{"formula": "Ca2AgNi2V2O8(AsO4)", "sg": "Ibca, #73", "xc": "r2SCAN+U", "bulk modulus B [GPa]": 118}
{"formula": "TaNbRe", "sg": "I4mm, #107", "xc": "PBEsol", "bulk modulus B [GPa]": 258}
{"formula": "LiMn3Ge2Te6", "sg": "C2/m", "xc": "r2SCAN", "bulk modulus B [GPa]": 48}
{"formula": "Re2BeB3", "sg": "P3m1, #156", "xc": "r2SCAN", "bulk modulus B [GPa]": 290}
{"formula": "V2Au3N", "sg": "P-3m1", "xc": "r2SCAN", "bulk modulus B [GPa]": 162}
{"formula": "RuIrBe2GaGe", "sg": "P4mm, #99", "xc": "r2SCAN", "bulk modulus B [GPa]": 201}
{"formula": "Ba2HfNbO6", "sg": "Fm-3m, #225", "xc": "r2SCAN", "bulk modulus B [GPa]": 176}
{"formula": "ZrW2N4", "sg": "Pnnm, #58", "xc": "r2SCAN", "bulk modulus B [GPa]": 274}
{"formula": "HgZn2Al2", "sg": "Immm, #71", "xc": "r2SCAN+rVV10", "bulk modulus B [GPa]": 71}
{"formula": "MgBeNH", "sg": "R-3m, #166", "xc": "rev-vdW-DF2", "bulk modulus B [GPa]": 57}
{"formula": "Ga3O4", "sg": "C2/m, #12", "xc": "r2SCAN", "bulk modulus B [GPa]": 103}
{"formula": "cubic cadmium peroxide", "xc": "PBEsol", "bulk modulus B [GPa]": 122}
{"formula": "NbVO5", "sg": "P21/c", "xc": "r2SCAN+U+rVV10", "bulk modulus B [GPa]": 37}
{"formula": "Hf3V4O16", "sg": "P-1, #2", "case": "ISPIN = 1", "xc": "r2SCAN+U", "bulk modulus B [GPa]": 141}
{"formula": "B22P3Se4", "sg": "P-3m1, #164", "xc": "r2SCAN", "bulk modulus B [GPa]": 66}
{"formula": "BaOsIrP2", "sg": "I-4m2, #119", "xc": "r2SCAN", "bulk modulus B [GPa]": 109}